First-principles data

reaction SiCl2OC(CH3)(CHC(CH3)(O))* → acac* + SiCl2* on Sc/Si-terminated ScSi(010) (axes c < a < b), acac: acetylacetonate by rev-vdW-DF2 (remark: not checked against measurements) → reaction energy (each species adsorbed separately) -0.57 eV
gaseous TiMeF2, name: difluoro(methyl)titanium by binary-encounter-Bethe (BEB) theory on G0W0 levels//ωB97X-D3(BJ) (remark: not checked against measurements) → peak total electron-impact ionization cross section 9.13 Å², electron energy at the peak of the ionization cross section 93 eV
GaF3(01-12) at its sixfold site, reaction Ga(acac)2* + F* + Sn(acac)2(g) → Ga(acac)3* + SnF(acac)(g) at a top Ga atom (originally bonded to 6 F), 2.01 nm² cell by HSE06-D3(BJ)//r2SCAN+rVV10 (remark: not checked against measurements; a state may be metastable) → reaction energy of the ligand's uptake 0.88 eV
Cu diffusion along the Σ7 (21-30)[0001] symmetric tilt grain boundary in hcp Ru by DFT (r2SCAN) (remark: this method missed its lab check) → activation energy including any defect formation (along [0001]) 2.21 eV, activation energy including any defect formation (along [4-510]) 3.27 eV
amorphous ternary oxide containing indium and zinc in a mole ratio of 1 to 3, Zn atom (with a share of the trapped electrons; neighbours O at 1.98, 2.01 and 2.08 Å; nearest metal In at 2.68 Å; 1.86 Å from the defect) at an O vacancy holding one H (charge -1; as H on metal; the missing O was bonded to 1 In and 3 Zn; nearest metals Zn at 1.9 Å, Zn at 2.0 Å, Zn at 2.1 Å, In at 2.2 Å and Zn at 3.1 Å) by HSE06 on r2SCAN geometries (remark: such values missed their lab check; a learned potential made the glass; it may ionize in a larger cell; metals trap two of the electrons, and in HSE06 such forms are almost never as stable as charge +1; the sign means little, as η is near 1) → quadrupole coupling C_Q of ⁶⁷Zn -18.3 MHz, field-gradient asymmetry η 0.90
the aqueous equilibrium [TaO(OH)4(H2O)]⁻ + C9H7NO ⇌ [TaO(C9H6NO)(OH)3]⁻ + 2 H2O, ligand, in any protonation state: 8-hydroxyquinolinate by ωB97M-V/SMD//B3LYP-D4 with no outer waters (remark: not checked against measurements, and ωB97M-V/SMD's mean absolute error on binding constants is 9.3 log units) → log10 of the equilibrium constant at 25 °C 7.0, standard Gibbs energy of reaction at 25 °C -40.1 kJ/mol
3C-SiC [F-43m], Si on C's site, 3C polytype, charge +1, spin 1/2, about Cs symmetry, nucleus: Si with 3 C at 1.86 to 1.88 Å and 1 Si at 2.16 Å, 2.16 Å from the atom with the most spin, mean of 2 alike by r2SCAN on HSE06 geometries → net spin on the atom (in its Voronoi cell) 0.015 electrons
magnesium oxide (MgO) [No. 225], point defect Nb_Mg, charge +1, spin 1, about D4h symmetry, nucleus: O with 6 Mg at 2.08 to 2.11 Å, 4.7 Å from the atom with the most spin, mean of 8 alike by PBEsol on HSE06 geometries → isotropic ¹⁷O hyperfine coupling a -0.61 MHz, axial ¹⁷O hyperfine coupling b (A∥ = a + 2b) -0.17 MHz, quadrupole coupling eQVzz/h of ¹⁷O -0.05 MHz, net spin on the atom (in its Voronoi cell) 0.001 electrons